Within r2SCAN, the recoil ejection of H from the surface of Si(100)-(2×1), with one OH and one H on each dimer, and every OH on the same side of the row (kick along the outward normal to the H atom, which has 1 H-O bond to the surface and is outermost, 1.18 nm² cell at 0 K) is found to have a length of its H-O bond to the surface (before the kick) of 0.96 Å, a Bader charge of the kicked H (before the kick) of 0.63 e and a mean Bader charge of the O bonded to it (before the kick) of -1.44 e.